Within r2SCAN ΔSCF on r2SCAN+rVV10 geometries, a P atom (in C4H10O3P; bonded to 3 O and C) of reacted BuPO3H2 (split into C4H10O3P (on Hf) and H (on O)) on amorphous HfO2 with 6.7 OH groups/nm² (adsorbed at an areal density of 0.42/nm²) (remark: not checked against measurements; one small patch, and a learned potential made the glass; other products may be lower) is found to have a core-level P 2p3/2 binding-energy shift (relative to P bonded to 3 O and C in gaseous BuPO3H2) of -1.73 eV, an initial-state part of the P 2p3/2 shift (relative to P bonded to 3 O and C in gaseous BuPO3H2) of -0.47 eV and a final-state (screening) part of the P 2p3/2 shift (relative to P bonded to 3 O and C in gaseous BuPO3H2) of -1.26 eV.